Calculated properties

According to r²SCAN, the Li-Ca-Ag compound LiCa4Ag3 [Pmm2] has an ωp of 4.17 eV, a √⟨v_F²⟩ of 5.59 ×10⁵ m/s, a bulk resistivity × electron mean free path of 17.1 ×10⁻¹⁶ Ω m², a smallest principal plasma frequency of 3.84 eV, a maximum plasma frequency of 4.73 eV and a resistivity scaling figure of merit ρλ for the best axis of 13.8 ×10⁻¹⁶ Ω m². At the r²SCAN level, the Ca-Zn-In compound Ca2ZnIn5 [I4/mmm] shows an ωp of 6.44 eV, a √⟨v_F²⟩ of 9.96 ×10⁵ m/s, a bulk resistivity × electron mean free path of 12.5 ×10⁻¹⁶ Ω m², a smallest principal plasma frequency of 6.30 eV, a maximum plasma frequency of 6.51 eV and a resistivity scaling figure of merit ρλ for the best axis of 12.3 ×10⁻¹⁶ Ω m². According to r²SCAN, TiTaFe2Ir2Al2 [P-4m2] has an ωp of 2.99 eV, a √⟨v_F²⟩ of 4.39 ×10⁵ m/s, a bulk resistivity × electron mean free path of 24.6 ×10⁻¹⁶ Ω m², a smallest principal plasma frequency of 0.65 eV, a maximum plasma frequency of 3.63 eV and a resistivity scaling figure of merit ρλ for the best axis of 16.7 ×10⁻¹⁶ Ω m². At the r²SCAN level, the Ca-Pd-Au-Al compound Ca2Pd3AuAl4 [P-4m2] shows an ωp of 5.04 eV, a √⟨v_F²⟩ of 6.30 ×10⁵ m/s, a bulk resistivity × electron mean free path of 13.0 ×10⁻¹⁶ Ω m², a smallest principal plasma frequency of 4.19 eV, a maximum plasma frequency of 5.42 eV and a resistivity scaling figure of merit ρλ for the best axis of 11.0 ×10⁻¹⁶ Ω m².